Simulation summary

β-trisilicon tetranitride, complex of a C substitutional on Si and an Al substitutional on Si (C_Si–Al_Si), overall spin moment 2 μB when the defect charge is +1, 1 μB when it is 0 by HSE (remark: the same atoms are lower as another defect; such values missed their lab check) => effective phonon energy (charge +1, along the +1/0 configuration coordinate) 47 meV, relaxation energy (charge 0, from the geometry of charge +1) 0.93 eV, Huang Rhys factor (charge 0, from the geometry of charge +1) 16, effective phonon energy (charge 0, along the +1/0 configuration coordinate) 49 meV, emission width at 0 K (electron capture at charge +1) 0.61 eV
A-lanthanum sesquioxide, interstitial O (O_i), overall spin moment 1 μB when the defect charge is +1, 0 μB when it is 0 by r²SCAN (remark: one charge is never the lowest (negative U); one charge would lose its carrier to a band; such values missed their lab check) => effective phonon energy (charge +1, along the +1/0 configuration coordinate) 13 meV, relaxation energy (charge 0, from the geometry of charge +1) 0.77 eV, Huang Rhys factor (charge 0, from the geometry of charge +1) 24, effective phonon energy (charge 0, along the +1/0 configuration coordinate) 24 meV, emission width at 0 K (electron capture at charge +1) 0.43 eV
alpha-quartz SiO2 (P3221), Al on Si's site next to Zr on Si's site, net spin 2 μB at charge +1 and 1 μB at charge 0, in a metastable form at charge +1 by HSE (remark: the same atoms are lower as another defect; such values missed their lab check) => effective phonon energy (charge +1, along the +1/0 configuration coordinate) 24 meV, relaxation energy (charge 0, from the geometry of charge +1) 1.29 eV, Huang Rhys factor (charge 0, from the geometry of charge +1) 39, effective phonon energy (charge 0, along the +1/0 configuration coordinate) 26 meV, emission width at 0 K (electron capture at charge +1) 0.61 eV
bixbyite diindium trioxide (Ia-3, no. 206), complex of an interstitial H atom and a Zn substitutional on In (H_i–Zn_In), In site, CN = 6 (O), d_avg = 2.19 Å, M = 1 μB (q = +1), 0 μB (q = 0), metastable at q = 0 by r²SCAN (remark: such values missed their lab check) => effective phonon energy (charge +1, along the +1/0 configuration coordinate) 32 meV, relaxation energy (charge 0, from the geometry of charge +1) 0.49 eV, Huang Rhys factor (charge 0, from the geometry of charge +1) 10, effective phonon energy (charge 0, along the +1/0 configuration coordinate) 37 meV, emission width at 0 K (electron capture at charge +1) 0.39 eV
wurtzite gallium mononitride, complex of an interstitial F atom and a Fe substitutional on Ga (F_i–Fe_Ga), total spin moment of 3 μB in the +1 charge state and 4 μB in the 0 charge state, with a metastable structure in the +1 charge state by HISS (remark: the same atoms are lower as another defect; the pair isn't bound at some charges; such values missed their lab check) => effective phonon energy (charge +1, along the +1/0 configuration coordinate) 25 meV, relaxation energy (charge 0, from the geometry of charge +1) 0.76 eV, Huang Rhys factor (charge 0, from the geometry of charge +1) 17, effective phonon energy (charge 0, along the +1/0 configuration coordinate) 40 meV, emission width at 0 K (electron capture at charge +1) 0.32 eV
orthorhombic hafnium(IV) oxide (Pca21, no. 29), Mg substitutional on Hf (Mg_Hf), overall spin moment 0 μB when the defect charge is 0, 1 μB when it is -1 by DD-r2SCAN (remark: one charge is never the lowest (negative U); one vibration describes it poorly; such values missed their lab check) => effective phonon energy (charge 0, along the 0/-1 configuration coordinate) 74 meV, Huang Rhys factor (charge -1, from the geometry of charge 0) 130, effective phonon energy (charge -1, along the 0/-1 configuration coordinate) 34 meV
rhombohedral lanthanum aluminium oxide (R-3c, no. 167), Cu substitutional on Al (Cu_Al), overall spin moment 1 μB when the defect charge is +1, 2 μB when it is 0 by r²SCAN (remark: such values missed their lab check) => effective phonon energy (charge +1, along the +1/0 configuration coordinate) 32 meV, relaxation energy (charge 0, from the geometry of charge +1) 0.68 eV, Huang Rhys factor (charge 0, from the geometry of charge +1) 13, effective phonon energy (charge 0, along the +1/0 configuration coordinate) 41 meV, emission width at 0 K (electron capture at charge +1) 0.49 eV
alpha-aluminum(III) oxide, complex of an interstitial H atom and a Zn substitutional on Al (H_i–Zn_Al), overall spin moment 2 μB when the defect charge is +2, 1 μB when it is +1 by HSE (remark: it has rearranged away from the named sites; one vibration describes it poorly; such values missed their lab check) => effective phonon energy (charge +2, along the +2/+1 configuration coordinate) 20 meV, Huang Rhys factor (charge +1, from the geometry of charge +2) 47, effective phonon energy (charge +1, along the +2/+1 configuration coordinate) 21 meV, emission width at 0 K (electron capture at charge +2) 0.51 eV
zinc-blende GaAs (F-43m), O on As's site next to a vacancy of As, net spin 1 μB at charge +1 and 0 μB at charge 0, in a metastable form at charge +1 by DD-r2SCAN (remark: one charge is never the lowest (negative U); one vibration describes it poorly; such values missed their lab check) => effective phonon energy (charge +1, along the +1/0 configuration coordinate) 9 meV, Huang Rhys factor (charge 0, from the geometry of charge +1) 31, effective phonon energy (charge 0, along the +1/0 configuration coordinate) 10 meV
alpha-quartz GeO2 (P3121), vacancy of O, net spin 1 μB at charge +1 and 0 μB at charge 0, in a metastable form at charge +1 by r²SCAN (remark: one charge is never the lowest (negative U); such values missed their lab check) => effective phonon energy (charge +1, along the +1/0 configuration coordinate) 17 meV, relaxation energy (charge 0, from the geometry of charge +1) 1.61 eV, Huang Rhys factor (charge 0, from the geometry of charge +1) 47, effective phonon energy (charge 0, along the +1/0 configuration coordinate) 30 meV, emission width at 0 K (electron capture at charge +1) 0.57 eV
hafnon (hafnium(IV) silicate), Fe substitutional on Hf (Fe_Hf), total spin moment of 7 μB in the +1 charge state and 6 μB in the 0 charge state, with a metastable structure in the +1 charge state by HSE (remark: the spin is unsure; such values missed their lab check) => effective phonon energy (charge +1, along the +1/0 configuration coordinate) 27 meV, relaxation energy (charge 0, from the geometry of charge +1) 1.22 eV, Huang Rhys factor (charge 0, from the geometry of charge +1) 31, effective phonon energy (charge 0, along the +1/0 configuration coordinate) 33 meV, emission width at 0 K (electron capture at charge +1) 0.56 eV
InGaZnO4 (P2/m), Al on Ga's site next to Li on Zn's site, with its cations ordered, net spin 1 μB at charge 0 and 0 μB at charge -1 by HISS (remark: the pair isn't bound at some charges; such values missed their lab check) => effective phonon energy (charge 0, along the 0/-1 configuration coordinate) 34 meV, relaxation energy (charge -1, from the geometry of charge 0) 1.47 eV, Huang Rhys factor (charge -1, from the geometry of charge 0) 34, effective phonon energy (charge -1, along the 0/-1 configuration coordinate) 39 meV, emission width at 0 K (electron capture at charge 0) 0.59 eV
rutile tin(IV) oxide (P42/mnm, no. 136), Mg substitutional on Sn (Mg_Sn), overall spin moment 3 μB when the defect charge is +1, 2 μB when it is 0 by DD-r2SCAN (remark: the same atoms are lower as another defect; the spin is unsure; such values missed their lab check) => effective phonon energy (charge +1, along the +1/0 configuration coordinate) 32 meV, relaxation energy (charge 0, from the geometry of charge +1) 1.25 eV, Huang Rhys factor (charge 0, from the geometry of charge +1) 30, effective phonon energy (charge 0, along the +1/0 configuration coordinate) 36 meV, emission width at 0 K (electron capture at charge +1) 0.52 eV
diamond-cubic germanium (Fd-3m, no. 227), complex of an interstitial Li atom and a monovacancy (Li_i–V_Ge), overall spin moment 2 μB when the defect charge is -1, 1 μB when it is -2 by HISS (remark: the spin is unsure; such values missed their lab check) => effective phonon energy (charge -1, along the -1/-2 configuration coordinate) 12 meV, relaxation energy (charge -2, from the geometry of charge -1) 0.28 eV, Huang Rhys factor (charge -2, from the geometry of charge -1) 18, effective phonon energy (charge -2, along the -1/-2 configuration coordinate) 15 meV, emission width at 0 K (electron capture at charge -1) 0.14 eV
cubic yttrium sesquioxide (Ia-3, no. 206), Ca substitutional on Y (Ca_Y), 6-fold O-coordinated Y site, mean distance 2.28 Å, total magnetic moment 1 μB for q = 0 and 0 μB for q = -1 by HSE (remark: the same atoms are lower as another defect; such values missed their lab check) => effective phonon energy (charge 0, along the 0/-1 configuration coordinate) 29 meV, relaxation energy (charge -1, from the geometry of charge 0) 1.26 eV, Huang Rhys factor (charge -1, from the geometry of charge 0) 31, effective phonon energy (charge -1, along the 0/-1 configuration coordinate) 35 meV, emission width at 0 K (electron capture at charge 0) 0.56 eV
HfZrO4 (Pc), Si on Hf's site, net spin 1 μB at charge +1 and 0 μB at charge 0 by r²SCAN (remark: it has rearranged away from the named sites; such values missed their lab check) => effective phonon energy (charge +1, along the +1/0 configuration coordinate) 27 meV, relaxation energy (charge 0, from the geometry of charge +1) 1.40 eV, Huang Rhys factor (charge 0, from the geometry of charge +1) 43, effective phonon energy (charge 0, along the +1/0 configuration coordinate) 28 meV, emission width at 0 K (electron capture at charge +1) 0.59 eV